When Ti diffusion along the (10-13)[1-210] symmetric tilt grain boundary in hcp Ru is calculated with DFT-r2SCAN (remark: this method missed its lab check), the Q ∥ [1-210] (incl. any defect formation) is 3.20 eV, the Q ∥ [30-3-2] (incl. any defect formation) is 4.79 eV, the minimum activation energy over directions, referenced to bulk diffusion is -1.86 eV and the lowest grain-boundary diffusion activation energy relative to bulk, including the segregation energy is -2.29 eV.
We ran RPBE on H diffusion along the Σ11 (113)[1-10] symmetric tilt grain boundary in fcc Cu (remark: the same calculation in r2SCAN missed its lab check) and found that its Q ∥ [1-10] (incl. any defect formation) is 0.25 eV, its Q ∥ [33-2] (incl. any defect formation) is 0.29 eV, its minimum activation energy over directions, referenced to bulk diffusion is -0.06 eV and its lowest grain-boundary diffusion activation energy relative to bulk, including the segregation energy is -0.14 eV.